First-principles data

According to DFT (r2SCAN), orthorhombic Sc4BS3 in Cmmm has a Sc 3d PDOS per atom integrated over occupied states of 1.8, a centroid of the occupied Sc 3d PDOS (EF = 0) of -3.13 eV, a B 2p PDOS per atom integrated over occupied states of 2.8, a centroid of the occupied B 2p PDOS (EF = 0) of -1.39 eV, a S 3p PDOS per atom integrated over occupied states of 4.8 and a centroid of the occupied S 3p PDOS (EF = 0) of -4.97 eV.

According to r2SCAN+U, orthorhombic Sr3LaNi2O8 in Amm2 has a La 5d PDOS per atom integrated over occupied states of 1.2, a centroid of the occupied La 5d PDOS (EF = 0) of -2.50 eV, a La 4f PDOS per atom integrated over occupied states of 0.2, a centroid of the occupied La 4f PDOS (EF = 0) of -1.73 eV, a Ni 3d PDOS per atom integrated over occupied states of 8.0 and a centroid of the occupied Ni 3d PDOS (EF = 0) of -3.75 eV.

At the r2SCAN+rVV10 level, orthorhombic C3H4BrN3O3Pb in Pna21 shows a Br 4p PDOS per atom integrated over occupied states of 5.5 and an occupied Br 4p band center relative to the valence band maximum of -0.93 eV.

According to r2SCAN+rVV10, RbNaAgAs in P21/m has an As 4p PDOS per atom integrated over occupied states of 4.5 and an occupied As 4p band center relative to the valence band maximum of -1.22 eV.